DFT results

With HSE06+BSE, we obtain for KAgLa₂Cd₂F₁₂ (#174) (remark: doubtful) a binding energy of the lowest zero-momentum exciton of 1.768 eV and a BSE refractive index at 589 nm of 1.614. Calculations on substitutional Mn on the Sn site (Mn_Sn) in rock salt tin(II) selenide (on 1 of 16 sublattice sites) with GGA-PBEsol (remark: doubtful) yield a substitution energy E_sub of 0.8 eV. With r2SCAN+rVV10, we obtain for the (311) face of L12 trinickel silicide (t_film = 4.2 Å) a density of states N(E) averaged over approximately E_F ± 0.2 eV of 0.891 states/eV per atom. With GGA-PBEsol, we obtain for Y₆BiSe₅ (#12) (remark: without LO-TO splitting) a highest-frequency Γ mode without LO–TO splitting of 228 1/cm.